Simulation summary

Task: estimate the DFT-r2SCAN result for θ-CuAl₂ (101)[010] STGB containing Ta substituted for Al (solute concentration per unit boundary area: 1.08 nm⁻²) (remark: a lower structure of the clean boundary exists).
Answer: shortest Ta-Al contact 2.72 Å, shortest Ta-Cu contact 2.78 Å and extra boundary-normal displacement of the grains compared with the clean boundary (positive = expansion) 0.02 Å

Task: estimate the DFT (LDA) result for wurtzite GaN with 8.33% Ca and 8.33% Hf on the cation sublattice ((0001) film, in-plane biaxial strain -2%, a single quasi-random Ga₄₀Ca₄Hf₄N₄₈ configuration) (remark: the same calculation in r2SCAN+rVV10 missed its lab check).
Answer: ε∞,⊥ 5.91 and electronic contribution-only relative permittivity ε∞,33, 3 ∥ c 6.22

Task: estimate the DFT-r2SCAN result for an In atom (bonded to 5 O; to 6 O without the defect; 2.37 Å from the defect) at an O vacancy (charge +2; the missing O was bonded to 3 In and 1 Ga; nearest metals In at 2.2 Å, Ga at 2.4 Å, In at 2.4 Å, In at 2.6 Å and Ga at 3.4 Å) in InGaZnO₄ (amorphous) (remark: such values missed their lab check, which had only other elements; a learned potential made the glass).
Answer: nuclear quadrupole interaction constant C_Q(¹¹⁵In) 108 MHz and asymmetry parameter of the nuclear quadrupole interaction 0.88

Q: What does RPBE give for vacancy-mediated O diffusion on the N sublattice in θ-TaN (P6̄m2) (path: the lowest for long-range travel within one plane) (remark: a rival form or path lies close; not checked against measurements)?
A: The migration volume ΔVm = ∂Em/∂P is 2.8 Å3, the strain derivative of the migration barrier for biaxial strain in the (001) plane (tensile positive) is -96 meV/%, the minimum strain derivative of the migration barrier over orientations, uniaxial stress along [100] (tensile strain positive) is -69 meV/% and the (∂Em/∂ε)_max over orientations, uniaxial stress along [100], tension positive is 37 meV/%.